{"formula": "intermetallic PdNi", "sg": "P-6m2", "xc": "MEAM (force field)", "volume [Å³ per atom]": 13}
{"formula": "scandium indium nitride (Sc5InN6)", "sg": "P2/m", "xc": "PET-OMAD-S (machine-learned potential)", "volume [Å³ per atom]": 11}